## CdMnSeTe in Cm, +0.75% uniaxial strain along [100]
SevenNet-l3i5 (machine-learned potential) results
elastic strain energy: 0.177 meV per atom
uniaxial tensile stress (negative in compression): 0.244 GPa

## orthorhombic PtHfSi2 in Pmn2_1, #31, -3.6% biaxial strain in the (001) plane, other dimensions held
DFT-PBE results
remark: doubtful
elastic strain energy: 54.77 meV per atom

## cubic TiBaO3 in Pm-3m, #221, +3% uniaxial strain along [001]
DFT-PBEsol results
elastic strain energy: 8.119 meV per atom
uniaxial tensile stress (negative in compression): 6.860 GPa

## tetragonal CoFeB2 in I-4m2, #119, -0.75% biaxial strain in the (001) plane
MACE-MPA-0 (machine-learned potential) results
elastic strain energy: 1.173 meV per atom
average in-plane stress (tensile positive): -3.240 GPa

## cubic WHf in Pm-3m, #221, +0.8% biaxial strain in the (110) plane
PET-OMAD-S (machine-learned potential) results
elastic strain energy: 1.147 meV per atom
average in-plane stress (tensile positive): 1.288 GPa

## tetragonal WHfO4 in P4/mmm, #123, -1.5% uniaxial strain along [001]
MACE-MPA-0 (machine-learned potential) results
elastic strain energy: 3.759 meV per atom
uniaxial tensile stress (negative in compression): -7.451 GPa

## trigonal GaIn5N6 in P3m1, #156, -2% uniaxial strain along [11-20]
DFT (r2SCAN) results
elastic strain energy: 3.329 meV per atom
uniaxial tensile stress (negative in compression): -3.475 GPa

## orthorhombic ordered Sn0.5Ge0.5Se0.5Te0.5 in Pmn2_1, #31, +2% uniaxial strain along [001]
optB88-vdW results
elastic strain energy: 0.592 meV per atom
uniaxial tensile stress (negative in compression): 0.302 GPa

## tetragonal TiNbPb2O6 in P4/mmm, #123, +3.6% biaxial strain in the (110) plane
MS2 results
elastic strain energy: 26.46 meV per atom
average in-plane stress (tensile positive): 9.457 GPa

## rock-salt AgCl in Fm-3m, #225, -1.6% uniaxial strain along [001]
GFN1-xTB (tight binding) results
elastic strain energy: 1.449 meV per atom
uniaxial tensile stress (negative in compression): -1.364 GPa

## monoclinic ScLaSi2O7 in C2, #5, +0.8% biaxial strain in the (010) plane
DFT-PBE results
elastic strain energy: 1.075 meV per atom
average in-plane stress (tensile positive): 1.832 GPa

## Ge2Bi2Te5 in Cm, -1.6% biaxial strain in the (001) plane
DFT-PBEsol results
elastic strain energy: 5.088 meV per atom
average in-plane stress (tensile positive): -1.687 GPa

## orthorhombic Al2O3 in Pna2_1, #33, +2.4% biaxial strain in the (010) plane, other dimensions held
DFT-PBE results
elastic strain energy: 14.05 meV per atom
average in-plane stress (tensile positive): 9.915 GPa

## HfTiPtSe6 in P3m1, +4.5% biaxial strain in the (0001) plane, other dimensions held
PBE+D3(BJ) results
elastic strain energy: 39.63 meV per atom
average in-plane stress (tensile positive): 6.075 GPa

## siderite (FeCO3), -2% biaxial strain in the (11-20) plane
SevenNet-0 (machine-learned potential) results
elastic strain energy: 3.692 meV per atom
average in-plane stress (tensile positive): -3.019 GPa

## FeCoPtNi in Pmmm, -2% biaxial strain in the (001) plane
PET-OMat-S (machine-learned potential) results
elastic strain energy: 9.148 meV per atom
average in-plane stress (tensile positive): -6.195 GPa

## TaNb2P3 in Fdd2, +0.75% biaxial strain in the (001) plane
PET-OMAD-S (machine-learned potential) results
elastic strain energy: 1.796 meV per atom
average in-plane stress (tensile positive): 2.494 GPa

## tetragonal TaO2F in P4/mmm, #123, -0.75% uniaxial strain along [110]
DFT-PBEsol results
elastic strain energy: 0.618 meV per atom
uniaxial tensile stress (negative in compression): -1.563 GPa

## monoclinic BiSbSeTe2 in C2/m, #12, +3% biaxial strain in the (100) plane
PBE+D3 results
elastic strain energy: 12.91 meV per atom
average in-plane stress (tensile positive): 2.030 GPa

## tetragonal Sn2CsCl5 in I4/mcm, #140, -1% biaxial strain in the (001) plane
PET-OMat-S (machine-learned potential) results
elastic strain energy: 0.503 meV per atom
average in-plane stress (tensile positive): -0.250 GPa

## tetragonal Sn2HfBa3O9 in P4/mmm, #123, -3% biaxial strain in the (001) plane, other dimensions held
PET-OMat-S (machine-learned potential) results
elastic strain energy: 31.80 meV per atom
average in-plane stress (tensile positive): -12.51 GPa

## cubic SrTiO3 in Pm-3m, -3% uniaxial strain along [111]
rigid-ion Morse (force field) results
elastic strain energy: 10.63 meV per atom
uniaxial tensile stress (negative in compression): -9.441 GPa

## tetragonal ordered Ba0.5Ca0.5TiO3 in P4mm, #99, +2% uniaxial strain along [110], other dimensions held
DFT-PBE results
elastic strain energy: 4.111 meV per atom
uniaxial tensile stress (negative in compression): 5.316 GPa

## cubic AlB3P4 in P-43m, #215, +4.5% uniaxial strain along [111], other dimensions held
DFT (LDA) results
remark: doubtful
elastic strain energy: 23.25 meV per atom